A neutral Se vacancy (next to 2 Al and 1 P) in AlPSe3 in C2/m (30-atom cell) was studied in PBEsol+SOC (remark: doubtful: the moment doesn't fit the electron count, so bands are partly filled on this k-mesh), where its net spin magnetisation per cell equals 0.999 μB, its maximum atom-resolved spin moment equals 0.278 μB and its maximum absolute site-resolved orbital moment m$_{orb}$ equals 0.006 μB. Within SCAN+rVV10, Ag substituting for In (site 1 of 2) in bixbyite In2O3 in Ia-3 (1 in 16) is found to have a net spin magnetisation per cell of 2 μB and a maximum atom-resolved spin moment of 0.747 μB.